| crystal | symmetry | system | functional | result |
|---|---|---|---|---|
| lithium metavanadate | No. 14 | - | DFT-r2SCAN | shear modulus 24 GPa; Young's modulus 62 GPa |
| BeGa2GeN4 | No. 121 | temperature: 300 | Boltzmann equation in r2SCAN+rVV10 | mean lattice thermal conductivity in r2SCAN with dispersion forces at 300 K 81.3 W/(m K); lattice thermal conductivity in its worst direction at 300 K by the Boltzmann equation in r2SCAN 77.83 W/(m K); ratio of the best direction's lattice thermal conductivity to the worst's at 300 K by the Boltzmann equation in r2SCAN 1.14; mean width of the phonons, as a share of their frequency, at 300 K by the Boltzmann equation in r2SCAN 0.28 %; share of the lattice thermal conductivity that is tunnelling between modes at 300 K by the Boltzmann equation in r2SCAN 0.20 % |